Calculated properties

Crystal & Case & Functional & Remark & Energy change on reactive adsorption of the gas-phase molecule (negative if exothermic) [eV] \\
\hline
NH$_{2}$ on mono-F-terminated Si(100)-(2×1), both dimer atoms carrying one F each & coverage 0.85 per nm², reacted: its N on 2 Si, inserted into a surface bond, and in the surface 1 Si-Si bond opened & RPBE-D3//r²SCAN+rVV10 & not checked against measurements; electrons probably enter the slab's conduction band, so it's sensitive to the cell and method; other products may be lower & -2.70 \\
H$_{2}$S adsorbed on tetragonal SrTiO$_{3}$(001) with a hydroxylated SrO termination carrying 3.3 OH shared between two Sr atoms and 3.3 lattice OH per square nanometre & coverage 0.83 per nm², reacted: split into SH (on Sr) and H (on O), 1 S-H bond opened & ωB97M-V//r²SCAN+rVV10 & not checked against measurements; the real surface's reconstruction is left out; the surface is metastable, as it has a lower form; other products may be lower & -1.33 \\
atomic N adsorbed on Si0.5Ge0.5(100)-(2×1), with one H on each dimer atom & coverage 0.82 per nm², reacted: NH (with H from the surface, on Si) & r²SCAN+rVV10 & not checked against measurements; one random arrangement of the alloy; other products may be lower & -4.59 \\
HCOOH adsorbed on hydroxylated hexagonal La$_{2}$O$_{3}$(0001) with 10.0 OH per nm² & coverage 0.83 per nm², reacted: split into CHO2 (on La) and H (on O), 1 O-H bond opened & r²SCAN+rVV10 & not checked against measurements; one of several forms of this termination; the surface is metastable, as it has a lower form; other products may be lower & -1.88 \\
Ru(EtCp)2 adsorbed on bare Ir(111) & coverage 0.98 per nm², reacted: split into RuC14H17 (on Ir) and H (on Ir), 4 Ru-C, 1 C-C and 1 C-H bonds opened & vdW-DF2 & the same calculation in r2SCAN+rVV10 missed its lab check; other products may be lower & -1.56 \\
atomic F adsorbed on GaN(0001), with NH2 on three in four of the top Ga atoms and NH3 on the rest & coverage 0.95 per nm², reacted: HF (with H from the surface, unbound) & rev-vdW-DF2//r²SCAN+rVV10 & not checked against measurements; the slab has an unscreened polarization field; other products may be lower & -2.28 \\
MoO2Cl2 adsorbed on fluorinated anatase TiO2(101), with 5.2 terminal F and 5.2 bridging F per nm² & coverage 0.86 per nm², reacted: MoO2FCl2 (with F from the surface, on F and Ti) & r²SCAN+rVV10 & not checked against measurements; other products may be lower & -0.57 \\
SF$_{6}$ on the unpassivated (111) face of bixbyite-phase Y$_{2}$O$_{3}$ & coverage 0.52 per nm², reacted: split into SF4 (on Y) and 2 × F (on Y), 2 S-F bonds opened & RPBE-D3//r²SCAN+rVV10 & not checked against measurements; other products may be lower & -1.97 \\
MoO$_{2}$Cl$_{2}$ on the unpassivated (10$\bar{1}$0) face of wurtzite ZnO & coverage 0.75 per nm², reacted: split into MoO2Cl (on O and Zn) and Cl (on Zn), 1 Mo-Cl bond opened & rev-vdW-DF2//r²SCAN+rVV10 & not checked against measurements; other products may be lower & -2.70 \\
SiCl$_{2}$ adsorbed at the bare (0001) face of α-Al$_{2}$O$_{3}$ & coverage 0.73 per nm², reacted: split into Si (on O) and 2 × Cl (on Al), 2 Si-Cl bonds opened & ωB97M-V//r²SCAN+rVV10 & not checked against measurements & -4.21 \\
HfCl$_{4}$(ads) on clean Ti(0001) & coverage 0.84 per nm², reacted: split into HfCl2 (on Ti) and 2 × Cl (on Ti), 2 Hf-Cl bonds opened & r²SCAN+rVV10 & this method missed its lab check; the slab's magnetism is unchecked; the slab's magnetism is probably much exaggerated; other products may be lower & -4.75 \\
COS over Ru(0001) partly covered by a (2×2) O adlayer of one-quarter monolayer in hcp threefold hollows & coverage 0.99 per nm², reacted: split into CO (on Ru) and S (on Ru), 1 S-C bond opened & r²SCAN+rVV10 & not checked against measurements; other products may be lower & -3.81 \\
AlMe3 adsorbed on bare TiN(111), ending in Ti & coverage 1.08 per nm², reacted: split into AlC2H5 (on Ti), CH3 (on Ti) and H (on Ti), 1 Al-C and 1 C-H bonds opened & rev-vdW-DF2 & the same calculation in r2SCAN+rVV10 missed its lab check; counts from the monomer, though the vapour can be largely dimers; other products may be lower & -5.45 \\
AlEt3 adsorbed on bare rutile SnO2(110) & coverage 0.78 per nm², reacted: split into AlC2H5 (on O) and C4H10 (unbound), 2 Al-C bonds opened and 1 C-C bond formed & rev-vdW-DF2//r²SCAN+rVV10 & not checked against measurements; electrons probably enter the slab's conduction band, so it's sensitive to the cell and method; depends on the slab's thickness; counts from the monomer, though the vapour can be largely dimers; other products may be lower & -4.90 \\
SiH2Cl2 adsorbed on W(110), with half a layer of O in threefold hollows (2×1) & coverage 0.88 per nm², reacted: split into SiH2Cl (on W) and Cl (on W), 1 Si-Cl bond opened & vdW-DF2 & not checked against measurements; other products may be lower & -0.55 \\
HCl-adsorbed hydroxylated m-ZrO$_{2}$ (001) surface, 7.5 bridging OH groups/nm² & coverage 0.93 per nm², reacted: split into Cl (on Zr) and H (on O), 1 Cl-H bond opened & rev-vdW-DF2//r²SCAN+rVV10 & not checked against measurements; other products may be lower & -1.31 \\
atomic O adsorbed on β-Si3N4(0001) with 6.0 Cl and 6.0 NH per nm² & coverage 0.67 per nm², reacted: OCl (with Cl from the surface, on Si) & HSE06-D3//r²SCAN+rVV10 & not checked against measurements; other products may be lower & -2.59 \\
HF(ads) on bare β-phase Ga$_{2}$O$_{3}$(010) & coverage 0.73 per nm², reacted: split into F (on Ga) and H (on O), 1 F-H bond opened & ωB97M-V//r²SCAN+rVV10 & not checked against measurements; the surface is metastable, as it has a lower form & -2.60 \\
trisilylamine adsorbed on bare monoclinic HfO2(-111) & coverage 0.76 per nm², reacted: split into SiH3 (on O) and Si2NH6 (on Hf), 1 Si-N bond opened & ωB97M-V//r²SCAN+rVV10 & not checked against measurements; other products may be lower & -2.78 \\
ClF$_{3}$/NiSi(010), clean surface, Pnma setting (b shortest) & coverage 0.89 per nm², reacted: split into Cl (on Si) and 3 × F (on Si), 3 Cl-F bonds opened & vdW-DF2 & not checked against measurements; the thin slab distorts; the surface is metastable, as it has a lower form & -12.81 \\
TMA precursor adsorbed on bare Ta(110) & coverage 0.81 per nm², reacted: split into AlC2H5 (on Ta), H (on Ta) and CH3 (on Ta), 1 Al-C and 1 C-H bonds opened & rev-vdW-DF2 & the same calculation in r2SCAN+rVV10 missed its lab check; counts from the monomer, though the vapour can be largely dimers; other products may be lower & -3.27 \\
EtCOOH adsorbed on bare θ-TaN(0001), ending in Ta & coverage 1.12 per nm², reacted: split into C3H5 (on Ta), O (on Ta) and OH (on Ta), 2 C-O bonds opened & r²SCAN+rVV10 & this method missed its lab check; the surface is metastable, as it has a lower form; other products may be lower & -8.36 \\
trifluoroacetylacetone (enol) adsorbed on α-cristobalite SiO2(101) with 2.4 OSiMe3 and 2.4 OH per nm² & coverage 0.61 per nm², reacted: C6H8O2F3 (with CH3 from the surface, on Si), 1 O-H bond opened and 1 O-H bond formed & ωB97M-V//r²SCAN+rVV10 & not checked against measurements; one of several forms of this termination; other products may be lower & -1.77 \\
SiH$_{4}$(ads) on clean Co(0001) & coverage 1.19 per nm², reacted: split into SiH3 (on Co) and H (on Co), 1 Si-H bond opened & rev-vdW-DF2 & the same calculation in r2SCAN+rVV10 missed its lab check & -2.13 \\
HF adsorbed on hydroxylated bixbyite In2O3(111), with 3.4 bridging OH per nm² & coverage 0.56 per nm², reacted: split into F (on In) and H (on O), 1 F-H bond opened & RPBE-D3//r²SCAN+rVV10 & not checked against measurements; other products may be lower & -1.13 \\
InMe3 adsorbed on bare NiAl(110) & coverage 1.08 per nm², reacted: split into InC2H6 (on Al and Ni) and CH3 (on Al and Ni), 1 In-C bond opened & r²SCAN+rVV10 & this method missed its lab check & -1.89 \\
HCl adsorbed on zinc-blende ZnS(110), with one H2S for each top Zn, a third of them split into SH and H & coverage 0.82 per nm², reacted: split into Cl (on Zn) and H (on S), 1 Cl-H bond opened & HSE06-D3//r²SCAN+rVV10 & not checked against measurements; the surface is metastable, as it has a lower form; other products may be lower & -0.53 \\
XeF2 adsorbed on AlN(0001), with NH2 on three in four of the top Al atoms and NH3 on the rest & coverage 1.00 per nm², reacted: split into Xe (unbound), F (unbound) and F (on Al), 2 Xe-F bonds opened & r²SCAN+rVV10 & not checked against measurements; the slab has an unscreened polarization field; other products may be lower & -4.42 \\
Si$_{2}$Cl$_{6}$ adsorbed on clean Ge(100)-(2×2), primitive cell, buckled dimers & coverage 0.78 per nm², reacted: split into Si2Cl5 (on Ge) and Cl (on Ge), 1 Si-Cl bond opened & r²SCAN+rVV10 & this method missed its lab check; other products may be lower & -1.98 \\
MoO$_{2}$Cl$_{2}$ adsorbed on a bare TiSi$_{2}$ (C54) (001) slab & coverage 0.64 per nm², reacted: split into MoO2Cl (on Si and Ti) and Cl (on Ti), 1 Mo-Cl bond opened & optB88-vdW & not checked against measurements; the thin slab distorts; the surface is metastable, as it has a lower form; other products may be lower & -5.34 \\
AlH3(NMe3) adsorbed on bare Mo(110) & coverage 0.89 per nm², reacted: split into AlC3H11N (on Mo) and H (on Mo), 1 Al-H bond opened & rev-vdW-DF2 & the same calculation in r2SCAN+rVV10 missed its lab check; other products may be lower & -3.70 \\
HBr(ads) on clean Pt(111) & coverage 0.94 per nm², reacted: split into Br (on Pt) and H (on Pt), 1 Br-H bond opened & rev-vdW-DF2 & the same calculation in r2SCAN+rVV10 missed its lab check & -1.52 \\